Calculated properties

Task: estimate the PBE+U result for a (001) film of CoFe₂O₃ (thickness ≈ 13 Å, Sn substituted for the outermost Fe).
Answer: net magnetic moment μ 1.2 Bohr magnetons per atom

Q: What does GGA-PBEsol give for Co₂Ge in Pnma, no. 62?
A: The net magnetic moment μ is 0.3 Bohr magnetons per atom.

Task: estimate the GGA-PBE result for PtSnMn₂Cu₄S₈ in Amm2, no. 38.
Answer: net magnetic moment μ 0.4 Bohr magnetons per atom

Task: estimate the GGA-PBE result for AuCo₃ in Pm3̄m, no. 221.
Answer: net magnetic moment μ 1.3 Bohr magnetons per atom

Task: estimate the GGA-PBE result for a (111) film of Cu (thickness ≈ 8 Å, Co substituted for the outermost Cu).
Answer: net magnetic moment μ 0.8 Bohr magnetons per atom

Task: estimate the GGA-PBE result for Ni₃PtCo₃Fe in P4̄m2, no. 115.
Answer: net magnetic moment μ 1.2 Bohr magnetons per atom

Q: What does GGA-PBE give for D019 GaFe₃(0001) surface in P6₃/mmc, no. 194 (d_slab = 4.1 Å)?
A: The net magnetic moment μ is 1.8 Bohr magnetons per atom.

Task: estimate the GGA-PBE result for gamma-Ni(001) surface (d_slab = 5.2 Å).
Answer: net magnetic moment μ 0.7 Bohr magnetons per atom

Task: estimate the GGA-PBEsol result for the (001) surface of CoPt in Pmma (13.7 Å film).
Answer: net magnetic moment μ 1.2 Bohr magnetons per atom

Task: estimate the GGA-PBEsol result for diaboleite (H₄Pb₂CuO₄Cl₂).
Answer: net magnetic moment μ 0.1 Bohr magnetons per atom

Task: estimate the LDA (VWN) result for the (111) surface of L12 Pd3Fe in Pm-3m (11.2 Å film) (remark: doubtful).
Answer: net magnetic moment μ 1.0 Bohr magnetons per atom

Q: What does GGA-PBE give for Pb₂Fe₃Hf₃Ge in P6̄, no. 174?
A: The net magnetic moment μ is 0.5 Bohr magnetons per atom.

Task: estimate the GGA-PBE result for CoFeMn in I4mm, no. 107.
Answer: net magnetic moment μ 2.1 Bohr magnetons per atom

Q: What does DFT-LDA give for CdCoTe2 in R3m (remark: not the ground state)?
A: The net magnetic moment μ is 0.5 Bohr magnetons per atom.

Q: What does GGA-PBEsol give for FeCrSeTe(112̄0) surface in P3m1, no. 156 (d_slab = 3.9 Å)?
A: The net magnetic moment μ is 1.0 Bohr magnetons per atom.

Task: estimate the SCAN result for RuCoNi2PtAl5 in Amm2.
Answer: net magnetic moment μ 0.2 Bohr magnetons per atom